r2SCAN+rVV10 run on C10H11BrN4 [P-1] finished: elastic stiffness C45 = -2.2 GPa, elastic stiffness C46 = 1.6 GPa, elastic stiffness C56 = -1.7 GPa
r2SCAN+rVV10 run on TaWS4 [Amm2] finished: real part of the dielectric function at 633 nm = 9.7, imaginary relative permittivity (2nk) at 633 nm = 0.54
DFT-r2SCAN run on KBe2B2O4(BO3) [Pmn21] finished: electron occupation of the 3p subshell per potassium atom = 6.0, potassium 3p band centre (filled states only, valence band top at zero) = -11.18 eV, electron occupation of the 2p subshell per boron atom = 1.1, boron 2p band centre (filled states only, valence band top at zero) = -4.58 eV, electron occupation of the 2p subshell per oxygen atom = 5.0, oxygen 2p band centre (filled states only, valence band top at zero) = -2.87 eV
r2SCAN+rVV10 run on C14H8CuF4N4O4 [P-1] finished: net magnetic moment μ = 0.03 Bohr magnetons per atom
DFT-r2SCAN run on Ag3F8Pd [R-3m] finished: mean Bader charge on silver atoms = 1.05 e, mean Bader charge on palladium atoms = 1.81 e, mean Bader charge on fluorine atoms = -0.62 e
DFT-r2SCAN run on CoNi [Pmma] finished: net magnetic moment μ = 1.32 Bohr magnetons per atom; vs measured: CoNi (Fm-3m): saturation moment per atom = 1.2 μB (extrapolated to 0 K and infinite field, magnetic induction)
DFT-r2SCAN run on AlRuSc [Imma] finished: absolute value of eQV_zz/h at the ruthenium nucleus = 154 MHz, highest pure quadrupole resonance frequency of ruthenium = 45.1 MHz, Vzz(Al) = 3.19 ×10²¹ V/m², asymmetry parameter of the electric field gradient at Al = 0.91, absolute value of eQV_zz/h at the aluminum nucleus = 11.3 MHz, highest pure quadrupole resonance frequency of aluminum = 3.03 MHz
DFT-r2SCAN run on Ga3Ru4Ta [I4/mmm] finished: elastic stiffness C11 = 408 GPa, elastic stiffness C12 = 153 GPa, elastic stiffness C13 = 169 GPa, elastic stiffness C33 = 399 GPa, elastic stiffness C44 = 121 GPa, elastic stiffness C66 = 112 GPa
DFT-r2SCAN run on NiPtSi2 [P21/m] finished: real part of the dielectric function at 633 nm = 6.6, imaginary relative permittivity (2nk) at 633 nm = 16
DFT-r2SCAN run on Al8NbZr3 [R3m] finished: absorption cross section per particle volume (C_abs/V) for a small sphere immersed in water, 400 to 700 nm = 11 μm²/μm³, absorption cross section per particle volume (C_abs/V) for a small sphere immersed in water, 700 to 1350 nm = 4.4 μm²/μm³
r2SCAN+U run on CrF4Sn [C2/c] finished: density = 4.67 g/cm³
DFT-r2SCAN run on Ba5In5Sr2 [R-3m] finished: absorptive part of the interband relative permittivity at 0.5 eV = 79, absorptive part of the interband relative permittivity at 0.75 eV = 43, absorptive part of the interband relative permittivity at 1 eV = 32, absorptive part of the interband relative permittivity at 1.25 eV = 29, absorptive part of the interband relative permittivity at 1.5 eV = 18, absorptive part of the interband relative permittivity at 2 eV = 10